| Formula | Symmetry | Case | Method | Result |
|---|---|---|---|---|
| Sc3Ru2Cu3Zn4 | P4/mmm | no spin | DFT (r2SCAN) | shear modulus 52 GPa; Young's modulus 136 GPa |
| LiCuFe2Se4 | Fmm2 | - | DFT (r2SCAN) | energy above competing phases 22 meV/atom |
| Fe4CaSb12 skutterudite | - | double counting: fixed, kelvin: 600 | PBEsol+DMFT at 600 K with a fixed double counting | magnetic ions' share of the states at the poorer edge of the gap by DMFT, taken as 0 if there is no gap or a wide band sets it 0.0 % |
| tetragonal CoSr2O2Cl2 | I4/mmm, tetragonal | - | r2SCAN+U+rVV10 | largest atomic moment 2.48 μB; magnetisation 0.00 T; lead of parallel spins over the best other order -103 meV per magnetic atom |